## monoclinic ZrO₂ (P21/c) alloyed with Ge at 6.25% of the metal sites, epitaxially strained to the (001) plane of the polar phase at +3% biaxial strain, in its own lowest-energy orientation, single Zr₃₀Ge₂O₆₄ SQS
HSE06 on r2SCAN+rVV10 geometries results
remark: not checked against measurements
calculated bandgap (counting any defect levels): 5.18 eV